{"formula": "SiO₂–TeO₂ glass (30 mol% SiO₂, 70 mol% TeO₂)", "xc": "r2SCAN+rVV10", "remark": "a learned potential made the glass; this method failed its lab check; its conductivities tend to be low", "Allen-Feldman thermal conductivity (600 K) [W/(m K)]": 0.614}
{"formula": "B₅₃N₂₆Si₂₁ glass (2.115 g/cm3)", "xc": "r2SCAN+rVV10", "remark": "a learned potential made the glass; this method failed its lab check; its conductivities tend to be low", "Allen-Feldman thermal conductivity (100 K) [W/(m K)]": 0.388, "Allen-Feldman thermal conductivity (150 K) [W/(m K)]": 0.596, "Allen-Feldman thermal conductivity (200 K) [W/(m K)]": 0.754, "Allen-Feldman thermal conductivity (250 K) [W/(m K)]": 0.871, "Allen-Feldman thermal conductivity (400 K) [W/(m K)]": 1.07, "Allen-Feldman thermal conductivity (500 K) [W/(m K)]": 1.14}
{"formula": "amorphous Si77Ca23 oxynitride with 52% N", "xc": "r2SCAN+rVV10", "remark": "a learned potential made the glass; this method failed its lab check; its conductivities tend to be low", "Allen-Feldman thermal conductivity (100 K) [W/(m K)]": 0.431, "Allen-Feldman thermal conductivity (150 K) [W/(m K)]": 0.640, "Allen-Feldman thermal conductivity (200 K) [W/(m K)]": 0.791, "Allen-Feldman thermal conductivity (250 K) [W/(m K)]": 0.900, "Allen-Feldman thermal conductivity (400 K) [W/(m K)]": 1.09, "Allen-Feldman thermal conductivity (500 K) [W/(m K)]": 1.16}
{"formula": "Ge₄₀Te₃₆Se₂₄ glass (at.%)", "xc": "r2SCAN+rVV10", "remark": "a learned potential made the glass; this method failed its lab check; its conductivities tend to be low", "Allen-Feldman thermal conductivity (600 K) [W/(m K)]": 0.154}